DFT results

formula, symmetry, system, method, volume [Å³ per atom]
Hf2AlC MAX phase, -, -, HSE06, 16.6
tetragonal Ag1 Hf2 Pd3, P4mm, +0.5% uniaxial strain along [001], HSE06, 17.3